Simulation summary

According to optB88-vdW//rev-vdW-DF2, SiCl2F2* → SiCl2F* + F* on the Si-terminated tetragonal WSi2(112) surface (remark: the same calculation in rev-vdW-DF2 missed its lab check) has a forward barrier E_a,fwd, referenced to the adsorbed reactant of 1.06 eV and a transition-state energy relative to the gas-phase reactant of 0.64 eV.
According to RPBE//rev-vdW-DF2, the reaction NHNH* → NHN* + H* on Rh(111) has a forward barrier E_a,fwd, referenced to the adsorbed reactant of 0.89 eV and a transition-state energy relative to the gas-phase reactant of -0.20 eV.
At the RPBE//rev-vdW-DF2 level, the reaction Si(CH3)(N(C(CH3)(NCH3))(CH3))* → Me-amd* + SiCH3* on Ru(0001) (Me-amd: N,N'-dimethylacetamidinate) shows a forward barrier E_a,fwd, referenced to the adsorbed reactant of 0.07 eV.
According to r2SCAN+rVV10//rev-vdW-DF2, CH3CH(CH)NC(CH3)NCH(CH)CH3* dissociation to CH3CH(C)NC(CH3)NCH(CH)CH3* + H* at the (0001) surface of cobalt (remark: the same calculation in rev-vdW-DF2 missed its lab check; its magnetic state may differ from rev-vdW-DF2's) has a forward barrier E_a,fwd, referenced to the adsorbed reactant of 0.93 eV.
At the rev-vdW-DF2 level, the reaction Ti(cyclo[CCHCHCHCHCH])(C6H6)* → Ti(C6H6)* + cyclo[CCHCHCHCHCH]* on Al-terminated γ-TiAl(110) (remark: this method missed its lab check; the program warned about an electronic state) shows a forward barrier E_a,fwd, referenced to the adsorbed reactant of 0.16 eV.
According to r2SCAN+rVV10//rev-vdW-DF2, SiH2N(CH3)2* dissociation to SiHN(CH3)2* + H* at the (321) surface of molybdenum (remark: the same calculation in rev-vdW-DF2 missed its lab check) has a forward barrier E_a,fwd, referenced to the adsorbed reactant of 0.10 eV.
According to optB88-vdW//rev-vdW-DF2, the bond scission of adsorbed SiH2N(CH3)2 that gives N(CH3)2* and SiH2* on Si-terminated MoSi2(112) with the tetragonal crystal structure (remark: the same calculation in rev-vdW-DF2 missed its lab check) has a forward barrier E_a,fwd, referenced to the adsorbed reactant of 0.40 eV.
At the r2SCAN+rVV10//rev-vdW-DF2 level, the reaction AlH2(Me-amd)* → AlH(Me-amd)* + H* on Al-terminated RuAl(100) (Me-amd: N,N'-dimethylacetamidinate) (remark: the same calculation in rev-vdW-DF2 missed its lab check) shows a forward barrier E_a,fwd, referenced to the adsorbed reactant of 1.35 eV and a transition-state energy relative to the gas-phase reactant of -1.38 eV.